DFT results

Calculations on the gas-phase ion-pair formation e⁻ + As(OMe)3 → As(OMe)2⁺ + OCH3⁻ + e⁻ with r2SCAN-D4//ωB97X-D3(BJ) (remark: not checked against measurements) yield a thermodynamic threshold (T = 0 K) of 8.66 eV.

Calculations on Ga-site Li (Li_Ga) in wurtzite GaN [#186] (charge 0, spin 1, about Cs symmetry, nucleus: Ga with 4 N at 1.94 to 1.95 Å, 3.54 Å from the atom with the most spin) with r2SCAN on HSE06 geometries (remark: the isotropic part lacks core polarization; in a test radical the isotropic part was over 25% off the all-electron value) yield a gallium-69 contact hyperfine constant of -8.52 MHz and a Ga-69 dipolar hyperfine constant A_dip (A∥ = A_iso + 2A_dip) of 0.28 MHz.

With PBE0-D3(BJ)/SMD//B3LYP-D4, we obtain for the aqueous cleavage of the Si-Si bond of SiH2-SiH2 in the ring SiH2(SiH2)3 (a cluster model of amorphous silicon) by F⁻ (plus 3 explicit H2O, etchant conc. 1 M, proceeding associatively) (remark: this method missed its lab check) a Gibbs free energy of association of the separated reactants into the reactant complex at 25 °C of 30.4 kJ/mol, a free energy of the Si–F bond-forming transition state TS1 relative to the isolated reactants at 25 °C of 52.8 kJ/mol, a relative Gibbs energy of intermediate 1 (adduct, 25 °C, separated reactants = 0) of 41.3 kJ/mol, a G(TS2) − G(separated reactants) for the Si–Si bond-breaking step at 25 °C of 43.6 kJ/mol, a ΔG of the second intermediate vs. separated reactants (bond broken, new group bound to the center, 25 °C) of 39.0 kJ/mol and a G_rel of intermediate 3 (bond cleaved, new substituent on the central atom, 25 °C, zero at isolated reactants) of 41.5 kJ/mol.

Calculations on a-HfO2/a-In2O3 interface with a nearby oxygen vacancy (1.3 Å into the amorphous In2O3 from interface 1, total charge +1, reaction: H in the O vacancy → the vacancy + H on a nearby anion) with r2SCAN + harmonic transition-state theory (remark: one path at one site in one model; only H's modes are counted; no tunnelling; not checked against measurements) yield a hydrogen-to-deuterium isotope effect on the forward reaction rate at 125 °C of 1.9 and a hydrogen-to-deuterium isotope effect on the forward reaction rate at 400 °C of 1.6.

Calculations on the isolated neutral Sn–Ta diatomic system (pair energy minus the sum of the isolated-atom energies, lowest state found) with scalar-relativistic LDA (remark: not checked against measurements; lacks spin-orbit coupling, which matters here) yield an E_int at R = 1.8 Å of 6.558 eV, an E_int at R = 2 Å of 0.252 eV, an E_int at R = 2.2 Å of -2.469 eV and an E_int at R = 2.4 Å of -3.331 eV.

Calculations on the C-N pair (C_Al–N_O) in alpha-Al2O3 (q = -2) with r2SCAN meta-GGA (remark: such values missed their lab check) yield an initial-state chemical shift of the oxygen 1s binding energy for one atom 2.5 Å from the centre of the defect, referenced to the perfect lattice of -1.78 eV, an O 1s binding energy shift from the defect-free crystal in the initial-state approximation, for one atom 2.6 Å from the defect centre (lower value of 2 site types at this distance) of -2.03 eV, an initial-state chemical shift of the oxygen 1s binding energy, referenced to the perfect lattice, for the atom with the higher value of 2 distinct kinds lying 2.6 Å from the centre of the defect of -1.83 eV, an O 1s binding energy shift from the defect-free crystal in the initial-state approximation, for one atom 2.7 Å from the defect centre (lower value of 2 site types at this distance) of -2.14 eV, an initial-state chemical shift of the oxygen 1s binding energy, referenced to the perfect lattice, for the atom with the higher value of 2 distinct kinds lying 2.7 Å from the centre of the defect of -0.58 eV and an initial-state O 1s core-level binding-energy shift relative to the perfect crystal, averaged over 2 atoms 2.8 Å from the defect center of -0.60 eV.

Calculations on the reaction Si(nPr)(OMe)3 → Si(nPr)(OMe)2* + OMe* (Si(nPr)(OMe)3 = trimethoxy(propyl)silane) on amorphous Ta2O5 with 4.7 OH per nm² (1.27 nm² cell) with HSE06-D3(BJ)//r2SCAN+rVV10 (remark: r2SCAN+rVV10 missed its lab check on barriers; one patch of a glass that a learned potential made; the slab has a lower form) yield an energy barrier with respect to the adsorbed state of 0.86 eV and a transition-state energy referenced to the reactants at infinite separation of -0.85 eV.

Calculations on the Y vacancy (V_Y) in cubic Y2O3 [#206] (charge +2, spin 3/2, on the Y site with 6 O at a mean 2.28 Å, about C2 symmetry, nucleus: O with 1 O at 1.32 Å and 2 Y at 2.57 to 2.62 Å, 3.67 Å from the atom with the most spin, mean of 2 alike) with HSE06 hybrid DFT (remark: the state is in doubt; the ground state is unsure) yield an isotropic ¹⁷O HFCC of -15.4 MHz, an anisotropic ¹⁷O hyperfine coupling constant b (A∥ = a + 2b) of -28.1 MHz, a Voronoi atomic spin population ρ of 0.481 electrons, an atomic s spin population ρs (PAW sphere) of 0.009 electrons and a site-projected net spin of p character (PAW sphere) of 0.398 electrons.

Calculations on an In atom (bonded to 7 O at 2.14 to 2.61 Å) in amorphous In-Ga-Zn-O (In:Ga:Zn = 2:1:1) (no defects, quench #2) with r2SCAN meta-GGA (remark: such values missed their lab check, which had only other elements; a learned potential made the glass) yield a C_Q(¹¹⁵In) of -121 MHz and an EFG asymmetry parameter η of 0.49.

Calculations on an O atom (bonded to 1 In, 1 Ga and 1 Zn at 1.83 to 2.10 Å) in reduced-density amorphous InGaZnO4 (ρ = 4.75 g cm⁻³) (no defects, quench #4) with HSE06 on r2SCAN geometries (remark: such values missed their lab check; a learned potential made the glass) yield a ¹⁷O NMR quadrupolar coupling parameter C_Q of 5.78 MHz.

Calculations on the isolated neutral Se–Bi diatomic system (lowest electronic state obtained, classical binary collision, repulsive part of the potential only, energy in the centre-of-mass frame) with scalar-relativistic CCSD(T) (remark: not checked against measurements) yield a MTCS at 100 eV of 5.32 Å² and a MTCS at 300 eV of 3.41 Å².

Calculations on the gas-phase dissociative electron attachment e⁻ + SeHPh → SePh + H⁻ with ωB97M-V//ωB97X-D3(BJ) (remark: not checked against measurements) yield a thermodynamic threshold (T = 0 K) of 2.24 eV.

Calculations on the reaction Co(tmeda)Cl2* → Co(CH3N(CH3)CH2CHN(CH3)CH3)Cl2* + H* on Si-terminated CoSi2(111) (tmeda: tetramethylethylenediamine) with harmonic transition-state theory on optB88-vdW//rev-vdW-DF2 (remark: the same calculation in rev-vdW-DF2 missed its lab check on barriers; the path may rise further; the barrier may be too low, as DFT didn't follow the whole path; only an estimate, as no saddle converged) yield a log10(kf/s⁻¹) at 200 °C of -5.9, a log10(kf/s⁻¹) at 300 °C of -3.1, a log10(kf/s⁻¹) at 400 °C of -1.0 and a log10 of the reactive sticking probability at 300 °C of -3.7.

With CCSD(T)//ωB97X-D3(BJ), we obtain for the gas-phase ion-pair formation e⁻ + SnHEt → SnH⁻ + C2H5⁺ + e⁻ (remark: not checked against measurements) a thermodynamic threshold (T = 0 K) of 9.05 eV.

Calculations on an N atom (bonded to 2 C and Si) of intact adsorbed SiMe3(NEt2) on Ru(0001) surface with a 1/4 ML p(2×2) oxygen adlayer in hcp hollow sites (at a coverage of 0.99/nm²) with r2SCAN ΔSCF on r2SCAN+rVV10 geometries (remark: not checked against measurements; the hole is probably overscreened in this small cell) yield a core-level N 1s binding-energy shift (relative to N bonded to 2 C and Si in gaseous SiMe3(NEt2), after adding the adsorbate-free surface's work function) of -0.15 eV and a final-state (screening) part of the N 1s shift (relative to N bonded to 2 C and Si in gaseous SiMe3(NEt2), after adding the adsorbate-free surface's work function) of -1.67 eV.

Calculations on an O vacancy near the interface of amorphous Al2O3 on amorphous SiO2 (2.1 Å into the amorphous Al2O3 from interface 1) with TASK (remark: one site in one model; shallow levels aren't counted; a lower structure may be missing) yield a stable charge state at the VBM of amorphous Al2O3 of 2 e and a stable charge state at the CBM of amorphous Al2O3 of 0.00 e.

Calculations on the dissociation of H2SO3 into H⁺ and HSO3⁻ in aqueous solution (ligand, in any protonation state: sulfite) with DLPNO-CCSD(T)/CBS//B3LYP-D4 plus ωB97M-V/SMD solvation with no outer waters and a literature proton hydration energy (remark: the same calculation in ωB97M-V/SMD missed its lab check; the method's mean absolute error on like measurements is 3.2 log units) yield a −log Ka at 25 °C of -1.3.

With rev-vdW-DF2, we obtain for the elementary step Mo(CH3)F5* + H* → MoF5* + CH4* on Mo(111) (remark: this method puts whole depositions too far uphill) a ΔrE for separately adsorbed species of -0.63 eV.

Calculations on the gas-phase dissociative ionization e⁻ + NbCl4 → NbCl3⁺ + Cl + 2 e⁻ with ωB97M-V//ωB97X-D3(BJ) (remark: not checked against measurements) yield a thermodynamic threshold (T = 0 K) of 12.16 eV.

Calculations on an O atom (neighbours Zn at 2.10 Å (which has 4 O), In at 2.13 Å (5 O), In at 2.15 Å (6 O), In at 2.21 Å (6 O)) in amorphous In-Zn-O with In:Zn = 2:1 (no defects, quench #2) with r2SCAN ΔSCF (remark: not checked against measurements; a learned potential made the glass) yield an O 1s core-level binding energy shift relative to the O average in the defect-free film of 0.23 eV.

With ωB97M-V//r2SCAN+rVV10, we obtain for MgCp2 adsorbed on β-Si3N4(0001) with 6.0 OH and 6.0 NH per nm² (associative (non-dissociative) adsorption at 0.67 nm⁻²) (remark: not checked against measurements; the surface is metastable, as it has a lower form) an E_ads (negative for stable adsorption) of -0.73 eV.

With r2SCAN-D4//ωB97X-D3(BJ), we obtain for dissociative electron attachment to gas-phase BrNO yielding O⁻ and NBr (remark: not checked against measurements) a thermodynamic threshold (T = 0 K) of 4.07 eV.

Calculations on interstitial Ag in α-quartz SiO2 [P3221] (charge +2, spin 1/2, about C2 symmetry) with HSE06 hybrid DFT yield a total spin population on the Ag atoms of 0.55 electrons, a total spin population on the O atoms of 0.46 electrons and a total spin population on the Si atoms of -0.01 electrons.

With r2SCAN on HSE06 geometries, we obtain for C-site Cl (Cl_C) in 4H-SiC [#186] (4H polytype, charge +2, spin 1/2, on the hexagonal site of C, about Cs symmetry, nucleus: Si with 4 C at 1.88 to 1.90 Å and 1 Si at 2.62 Å, 2.62 Å from the atom with the most spin, mean of 2 alike) a Voronoi atomic spin population ρ of 0.048 electrons.

Calculations on the reaction cyclo[CH(Si)CHCHCHCH]* → (Cp)* + Si* on Si-terminated tetragonal MoSi2(112) with r2SCAN+rVV10//rev-vdW-DF2 (remark: not checked against measurements; the surface itself rearranges) yield a ΔrE for separately adsorbed species of -0.03 eV.

Calculations on the aqueous cleavage of the Si-N bond of Si(NH2)3-N(SiH3)2 (a cluster model of silicon nitride) by NH2OH (by its O) (plus 3 explicit H2O, etchant conc. 1 M, proceeding associatively) with B3LYP-D4/C-PCM (remark: this method missed its lab check; ωB97M-V's Si-N barriers are far below those from measured etch rates) yield a G(top) − G(bottom) at 25 °C for the two points that set the ωB97M-V barrier of 71.9 kJ/mol.

Calculations on the reaction SiH3(g) + H* → SiH4(g) (abstraction by a radical) at a surface Si atom on hydrogen-covered silicon (110) surface (slab model with a 1.25 nm² lateral cell) with HSE06-D3(BJ)//r2SCAN+rVV10 with a ωB97M-V cluster correction (remark: not checked against measurements) yield an energy change on going from the separated reactants to the separated products of -0.56 eV, an energy of reaction from isolated reactants to adsorbed products, before any product desorbs of -0.76 eV and a desorption energy E_des (gaseous product) of 0.20 eV.

With HSE06-D3(BJ)//r2SCAN+rVV10, we obtain for the etch step (*Ge)(*Si)(*SiCl)GeCl + HCl(g) → (*Ge)(*Si)GeCl2 + *SiHCl (HCl breaking the Ge-Si dimer bond) on (2×1)-reconstructed Si0.5Ge0.5(100) surface with each dimer atom terminated by one chlorine atom (at the Ge that starts bonded to Cl at 2.16, Si at 2.41, Si at 2.47 and Ge at 2.44 Å, whose 2.47 Å bond breaks, 1.22 nm² cell) (remark: its k-points omit Γ, so the gap may be too wide; one random arrangement of the alloy) a computed pre-reaction bandgap of the thin slab with surface states of 1.89 eV, a slab HOMO energy vs. vacuum before the reaction step of -6.56 eV, a lowest unoccupied orbital energy of the initial slab on the absolute vacuum scale of -4.67 eV, a computed electronic gap of the thin slab model at the TS geometry, counting surface states of 1.60 eV and a computed electronic gap of the thin slab model with surface-bound products, counting surface states of 1.94 eV.

With RPBE ΔSCF on r2SCAN+rVV10 geometries, we obtain for a C atom (bonded to 3 H and C) of intact adsorbed EtI on bare Cu(111) slab (at a coverage of 1.14/nm²) (remark: its lab check passed, but had no case like this) an EB(C 1s) (EF = 0, calibrated to one experimental line) of 285.11 eV.

Calculations on gaseous GeOI2 (name: diiodooxogermanium) with r2SCAN-D4//ωB97X-D3(BJ) (remark: not checked against measurements; probably a little low, as the bonds to iodine come out too short) yield an EA_v of 1.57 eV and a vertical detachment energy of the anion of 3.48 eV.

With LAK on r2SCAN geometries, we obtain for an H atom (of a hydroxyl; nearest O at 0.979 and 2.14 Å; its O has Ga at 2.04 Å (which has 5 O), In at 2.28 Å (5 O), In at 2.34 Å (6 O)) at interstitial H (charge +1; as a hydroxyl; nearest metals Ga at 2.5 Å, Zn at 2.6 Å, In at 2.7 Å, In at 2.9 Å and In at 3.1 Å) in amorphous In-Ga-Zn-O (In:Ga:Zn = 3:1:1) (remark: such values missed their lab check, which had only other elements; a learned potential made the glass) a NQCC C_Q for ²H of 0.255 MHz and an EFG asymmetry parameter η of 0.06.

Calculations on an isolated pair of neutral S and Ti atoms (lowest electronic state found, relative to the separate atoms) with scalar-relativistic r2SCAN (remark: not checked against measurements) yield an E_int at R = 0.15 Å of 12026.0 eV, an E_int at R = 0.2 Å of 6899.0 eV, an E_int at R = 0.25 Å of 4417.1 eV, an E_int at R = 0.3 Å of 2967.2 eV, an E_int at R = 0.35 Å of 2023.1 eV and an E_int at R = 0.4 Å of 1426.6 eV.